Simulation summary

PET-MAD-S 1.6 (machine-learned potential) predicts that SnSiGe₂ [No. 6] has a ΔE relative to the Pm ordered structure (56% unlike pairs) of 10.73 meV/atom.